r2SCAN+rVV10 gives amorphous GeTe9 (remark: a learned potential made the glass) a specific heat capacity in the harmonic approximation at 100 K of 0.171 J/g·K, a specific heat capacity in the harmonic approximation at 150 K of 0.188 J/g·K, a specific heat capacity in the harmonic approximation at 200 K of 0.194 J/g·K, a specific heat capacity in the harmonic approximation at 250 K of 0.198 J/g·K, a specific heat capacity in the harmonic approximation at room temperature of 0.200 J/g·K and a specific heat capacity in the harmonic approximation at 400 K of 0.202 J/g·K. r2SCAN with HSE06's shift gives amorphous arsenic-selenium (41 at.% As and 59 at.% Se) (remark: a learned potential made the glass; this method failed a lab check: Tauc gap, between like materials) a calculated Tauc gap of 1.538 eV. r2SCAN+rVV10 predicts that amorphous Ga28.1Sn9.9O62 (remark: a learned potential made the glass) has a κ_min (Cahill-Pohl, 300 K) of 1.0 W m-1 K-1, a high-T Cahill-Watson-Pohl minimum thermal conductivity of 1.2 W m-1 K-1, a longitudinal acoustic (LA) sound velocity vLA of 5.42 km/s and a transverse speed of sound of 2.87 km/s. r2SCAN with HSE06's shift gives amorphous germanium-selenium (39 at.% Ge and 61 at.% Se) (remark: a learned potential made the glass; this method failed a lab check: Tauc gap, between like materials) a calculated Tauc gap of 1.307 eV. r2SCAN+rVV10 gives amorphous Al13.9Si11.1Hf7.5Zr3.2O64.3 (remark: a learned potential made the glass) a κ_min (Cahill-Pohl, 300 K) of 1.1 W m-1 K-1, a high-T Cahill-Watson-Pohl minimum thermal conductivity of 1.3 W m-1 K-1, a longitudinal acoustic (LA) sound velocity vLA of 5.74 km/s and a transverse speed of sound of 3.20 km/s. hybrid DFT (HSE06) predicts that amorphous Si58Y37Ti5 oxynitride with 12% N (remark: a learned potential made the glass) has a calculated band gap including tail states of 4.125 eV. r2SCAN+rVV10 predicts that amorphous Hf54Zr46 oxynitride with 50% N (remark: a learned potential made the glass) has an average Z*(Hf) of 4.91 e, an average Z*(N) of -3.43 e, an average Z*(O) of -2.79 e and an average Z*(Zr) of 5.01 e. r2SCAN+rVV10 gives amorphous La2Hf2O7 (remark: a learned potential made the glass) a specific heat capacity in the harmonic approximation at 100 K of 0.140 J/g·K, a specific heat capacity in the harmonic approximation at 150 K of 0.200 J/g·K, a specific heat capacity in the harmonic approximation at 200 K of 0.244 J/g·K, a specific heat capacity in the harmonic approximation at 250 K of 0.275 J/g·K, a specific heat capacity in the harmonic approximation at room temperature of 0.296 J/g·K and a specific heat capacity in the harmonic approximation at 400 K of 0.323 J/g·K. DFT (r2SCAN) gives amorphous germanium-antimony-tellurium-selenium (31 at.% Ge, 23 at.% Sb, 21 at.% Te and 25 at.% Se) (remark: a learned potential made the glass) a zero-frequency dielectric constant of 32.935. r2SCAN+rVV10 gives amorphous tin-antimony-selenium (15 at.% Sn, 33 at.% Sb and 52 at.% Se) (remark: a learned potential made the glass) a mass density ρm of 5.509 g/cm3, a modulus of elasticity of 24.237 GPa, an average coordination number Z of 2.745, a bond length averaged over all bonds of 2.727 Å and a per-atom formation energy of -0.220 eV/atom. r2SCAN+rVV10 gives amorphous indium-silver-germanium-tellurium (12 at.% In, 5 at.% Ag, 17 at.% Ge and 66 at.% Te) (remark: a learned potential made the glass; its conductivities tend to be high) a κ_min (Cahill-Pohl, 300 K) of 0.27 W m-1 K-1, a high-T Cahill-Watson-Pohl minimum thermal conductivity of 0.27 W m-1 K-1, a longitudinal acoustic (LA) sound velocity vLA of 2.42 km/s and a transverse speed of sound of 1.29 km/s. r2SCAN+rVV10 predicts that amorphous silicon-arsenic-selenium (11 at.% Si, 6 at.% As and 83 at.% Se) (remark: a learned potential made the glass; its conductivities tend to be high) has a κ_min (Cahill-Pohl, 300 K) of 0.23 W m-1 K-1, a high-T Cahill-Watson-Pohl minimum thermal conductivity of 0.24 W m-1 K-1, a longitudinal acoustic (LA) sound velocity vLA of 2.03 km/s and a transverse speed of sound of 1.08 km/s. r2SCAN+rVV10 gives amorphous antimony-selenium (23 at.% Sb and 77 at.% Se) (remark: a learned potential made the glass) a dens. of 4.88 g/cm3. r2SCAN+rVV10 predicts that amorphous arsenic-tellurium-selenium (26 at.% As, 33 at.% Te and 41 at.% Se) (remark: a learned potential made the glass) has a specific heat capacity in the harmonic approximation at 500 K of 0.262 J/g·K and a specific heat capacity in the harmonic approximation at 600 K of 0.263 J/g·K. DFT (r2SCAN) predicts that amorphous Ta27.4Pb2.1O70.5 (remark: a learned potential made the glass) has a zero-frequency dielectric constant of 19.245. r2SCAN+rVV10 gives amorphous Si24.9Al10.2O65 (remark: a learned potential made the glass) a κ_min (Cahill-Pohl, 300 K) of 1.1 W m-1 K-1, a high-T Cahill-Watson-Pohl minimum thermal conductivity of 1.3 W m-1 K-1, a longitudinal acoustic (LA) sound velocity vLA of 5.97 km/s and a transverse speed of sound of 3.58 km/s.